Computed values

- Na₃LuCl₆ in R3̄: r2SCAN+rVV10 hole effective mass mh* in the (001) plane 5.2 m0, hole effective mass along the c axis 2.8 m0
- V6O7F5 in P1: r2SCAN+U valence-band hole effective mass at an angle of 6° to a 4.3 m0, hole effective mass at 6° from the c axis 5.5 m0, hole effective mass mh* at 6° from the b* axis 8.9 m0
- Na₂MnCl₆ in R3̄: r2SCAN+U+rVV10 hole effective mass mh* in the (001) plane 3.1 m0, hole effective mass along the c axis 0.86 m0
- Pb(SeH)Br in C2/m: r2SCAN+rVV10 hole effective mass along the b axis 0.60 m0, hole mass 19° off the ab-plane normal 0.87 m0, valence-band hole effective mass at an angle of 19° to a 2.9 m0
- TlBe2MoF8 in R-3: r2SCAN+U hole effective mass mh* in the (001) plane 22 m0
- SrBi₂S₄ in R3̄m: r2SCAN+rVV10 hole effective mass mh* in the (001) plane 0.90 m0, hole effective mass along the c axis 14 m0
- LiV₂F₁₀·2H₂O in P1: r2SCAN+U+rVV10 valence-band hole effective mass at an angle of 8° to a 4.3 m0, hole effective mass mh* at 10° from the b* axis 12 m0
- Ag₂GeF₆ in P2₁/c: DFT-r2SCAN hole effective mass at 3° from the c axis 19 m0, hole effective mass along the b axis 26 m0, hole effective mass at 3° from the normal to the bc plane 49 m0